Simulation summary

GGA-PBE predicts that a neutral Cu monovacancy (site 2 of 3) in AuCuSn2 [#146] (simulation box of 24 atoms) has an average outward displacement of the defect's nearest neighbors of -0.045 Å and a maximum displacement of a host atom from its unrelaxed position of 0.096 Å.

PBE+D3(BJ) gives neutral Se on the S site in ordered MoS0.5Se1.5 [#156] (simulation box of 24 atoms) an average outward displacement of the defect's nearest neighbors of 0.028 Å and a maximum displacement of a host atom from its unrelaxed position of 0.028 Å.

GGA-PBEsol predicts that a neutral In vacancy in AuAg9In2 [P4/mmm] (24-atom cell) has an average outward displacement of the defect's nearest neighbors of -0.043 Å and a maximum displacement of a host atom from its unrelaxed position of 0.075 Å.

r2SCAN meta-GGA predicts that a neutral Ge monovacancy (site 1 of 5) in ordered Ge0.625Si0.375 [#156] (simulation box of 32 atoms) has an average outward displacement of the defect's nearest neighbors of -0.618 Å and a maximum displacement of a host atom from its unrelaxed position of 2.112 Å.

r2SCAN meta-GGA predicts that neutral Rh on the Ge site in MnP-type RhGe (simulation box of 32 atoms) has an average outward displacement of the defect's nearest neighbors of 0.041 Å and a maximum displacement of a host atom from its unrelaxed position of 0.158 Å.

GGA-PBEsol predicts that a neutral Hf monovacancy in ZrSi2-type HfGe2 (simulation box of 30 atoms) has an average outward displacement of the defect's nearest neighbors of -0.105 Å and a maximum displacement of a host atom from its unrelaxed position of 0.198 Å.

PBE+D3(BJ) predicts that neutral Te on the Se site (site 1 of 2) in Mo2SSe2Te [#156] (simulation box of 24 atoms) has an average outward displacement of the defect's nearest neighbors of 0.043 Å and a maximum displacement of a host atom from its unrelaxed position of 0.045 Å.

PBE+D3(BJ) gives neutral Ta on the Mo site in TaMoS4 [#187] (simulation box of 24 atoms) an average outward displacement of the defect's nearest neighbors of 0.027 Å and a maximum displacement of a host atom from its unrelaxed position of 0.028 Å.

GGA-PBE predicts that a neutral Sb-on-In antisite (next to 1 P and 3 Sb) in In2Ga4PSb5 [Pm] (24-atom cell) has an average outward displacement of the defect's nearest neighbors of 0.102 Å and a maximum displacement of a host atom from its unrelaxed position of 0.379 Å.

r2SCAN meta-GGA predicts that a neutral C vacancy in HfTiC2 [R-3m] (28-atom cell) has an average outward displacement of the defect's nearest neighbors of 0.097 Å and a maximum displacement of a host atom from its unrelaxed position of 0.134 Å.

PBE+D3(BJ) predicts that a neutral Ta monovacancy in TaMoSSe3 [#156] (simulation box of 24 atoms) has an average outward displacement of the defect's nearest neighbors of -0.004 Å and a maximum displacement of a host atom from its unrelaxed position of 0.083 Å.

GGA-PBE predicts that a neutral Al-on-Ga antisite (site 2 of 2) in InGaAlAs3 [P1] (24-atom cell) has an average outward displacement of the defect's nearest neighbors of -0.014 Å and a maximum displacement of a host atom from its unrelaxed position of 0.021 Å.

GGA-PBEsol predicts that neutral In on the Al site (next to 4 As) in Al3InPAs3 [#6] (simulation box of 32 atoms) has an average outward displacement of the defect's nearest neighbors of 0.140 Å and a maximum displacement of a host atom from its unrelaxed position of 0.143 Å.

GGA-PBE predicts that neutral In on the Sb site in Ni4InSb [#187] (simulation box of 36 atoms) has an average outward displacement of the defect's nearest neighbors of 0.031 Å and a maximum displacement of a host atom from its unrelaxed position of 0.079 Å.

r2SCAN meta-GGA predicts that a neutral N monovacancy (site 1 of 4) in TiNb7N8 [#25] (simulation box of 32 atoms) has an average outward displacement of the defect's nearest neighbors of 0.013 Å and a maximum displacement of a host atom from its unrelaxed position of 0.039 Å.

GGA-PBEsol gives a neutral In-on-Ga antisite (site 2 of 2) in InGa2Al3N6 [P3m1] (36-atom cell) an average outward displacement of the defect's nearest neighbors of 0.157 Å and a maximum displacement of a host atom from its unrelaxed position of 0.162 Å.

GGA-PBEsol gives a neutral O vacancy (next to 3 Sn) in Sn3SiO8 [R-3] (24-atom cell) an average outward displacement of the defect's nearest neighbors of -0.078 Å and a maximum displacement of a host atom from its unrelaxed position of 0.236 Å.

GGA-PBEsol gives a neutral As monovacancy (site 2 of 4) in Ga2Al5As7 [#1] (simulation box of 28 atoms) an average outward displacement of the defect's nearest neighbors of -0.268 Å and a maximum displacement of a host atom from its unrelaxed position of 0.692 Å.

GGA-PBE gives neutral P on the N site in GaAlNP [#25] (32-atom supercell at -0.5% (001) epitaxial strain, {001} in tetragonal indexing) an average outward displacement of the defect's nearest neighbors of 0.321 Å and a maximum displacement of a host atom from its unrelaxed position of 0.377 Å.

GGA-PBE predicts that a neutral Cr vacancy in C15 NbCr2 [Fd-3m] (24-atom cell) has an average outward displacement of the defect's nearest neighbors of -0.074 Å and a maximum displacement of a host atom from its unrelaxed position of 0.074 Å.

GGA-PBEsol predicts that neutral Sb on the Al site in ordered In0.5Al0.5Sb [#31] (simulation box of 32 atoms) has an average outward displacement of the defect's nearest neighbors of 0.252 Å and a maximum displacement of a host atom from its unrelaxed position of 0.317 Å.

GGA-PBE gives neutral Se on the Na site in NaSbSSe [#160] (simulation box of 28 atoms) an average outward displacement of the defect's nearest neighbors of 0.075 Å and a maximum displacement of a host atom from its unrelaxed position of 0.361 Å.

r2SCAN meta-GGA gives neutral Zr on the W site in ZrWSi [#157] (simulation box of 27 atoms) an average outward displacement of the defect's nearest neighbors of 0.088 Å and a maximum displacement of a host atom from its unrelaxed position of 0.132 Å.

r2SCAN meta-GGA gives a neutral Ti monovacancy (site 2 of 2) in NbTi3O8 [#65] (simulation box of 24 atoms) an average outward displacement of the defect's nearest neighbors of 0.138 Å and a maximum displacement of a host atom from its unrelaxed position of 0.183 Å.

GGA-PBEsol gives a neutral O vacancy (next to 4 Cu) in Ag3Cu5O4 [Cm] (24-atom cell) an average outward displacement of the defect's nearest neighbors of -0.304 Å and a maximum displacement of a host atom from its unrelaxed position of 0.364 Å.

r2SCAN meta-GGA predicts that a neutral Ga monovacancy in GaAl3As3Bi [#160] (simulation box of 32 atoms) has an average outward displacement of the defect's nearest neighbors of -0.126 Å and a maximum displacement of a host atom from its unrelaxed position of 0.219 Å.

rev-vdW-DF2 gives a neutral Sb monovacancy (next to 3 Se and 3 Te) in Sb2Se2Te [#160] (simulation box of 35 atoms) an average outward displacement of the defect's nearest neighbors of -0.027 Å and a maximum displacement of a host atom from its unrelaxed position of 0.123 Å.

r2SCAN meta-GGA gives a neutral S monovacancy in lautite (CuAsS) (simulation box of 24 atoms) an average outward displacement of the defect's nearest neighbors of 0.264 Å and a maximum displacement of a host atom from its unrelaxed position of 0.494 Å.

r2SCAN meta-GGA predicts that a neutral Ti monovacancy in TiTaNbC3 [#107] (simulation box of 30 atoms) has an average outward displacement of the defect's nearest neighbors of 0.071 Å and a maximum displacement of a host atom from its unrelaxed position of 0.080 Å.

GGA-PBE gives a neutral Ge vacancy in RuGe [Pm-3m] (32-atom cell) an average outward displacement of the defect's nearest neighbors of 0.061 Å and a maximum displacement of a host atom from its unrelaxed position of 0.121 Å.

GGA-PBEsol predicts that a neutral O vacancy (3-fold site) in Hf3TiO8 [P-43m] (24-atom cell) has an average outward displacement of the defect's nearest neighbors of -0.009 Å and a maximum displacement of a host atom from its unrelaxed position of 0.110 Å.

r2SCAN meta-GGA predicts that a neutral Te monovacancy (next to 4 Zn) in CdZn2Te3 [#156] (simulation box of 24 atoms) has an average outward displacement of the defect's nearest neighbors of -0.058 Å and a maximum displacement of a host atom from its unrelaxed position of 1.097 Å.